Simulation summary

BaCaS2 (space group P63/mmc)
functional: r²SCAN
calculated widest gap near the Fermi level: 2.428 eV
calculated gap between filled and empty levels: 2.428 eV